formula, space group, case, functional, result
Mg2Sn2As3P, C2, P vacancy defect, DD-RSH-CAM, (+1/0) defect level above the top of the valence band 0.81 eV; (+1/0) defect level below the bottom of the conduction band 0.84 eV; (0/-1) defect level above the top of the valence band 1.00 eV; (0/-1) defect level below the bottom of the conduction band 0.64 eV
βII-lithium manganese orthosilicate(010) surface, -, "top layer Li2O2, then MnSiO", r2SCAN+U, calculated band gap at the surface 3.67 eV